First-principles data

| Crystal | Case | Functional | dTS(P–Si) of the bond formed in the reaction [Å] | dTS(Cl–Si) of the bond formed in the reaction [Å] | dTS(P–Cl) of the bond cleaved in the reaction [Å] | Si-Si distance at the transition state, for a bond that the reaction breaks [Å] | Lower limit of the transition-state imaginary frequency [cm⁻¹] |
|---|---|---|---|---|---|---|---|
| Si(110) at 1 ML H coverage (one H on every top-layer Si) | reaction PCl3 → PCl2* + Cl* (opening one of the surface's Si-Si bonds), 1.25 nm² cell | r²SCAN+rVV10 | 2.65 | 2.52 | 2.74 | 2.42 | 167 |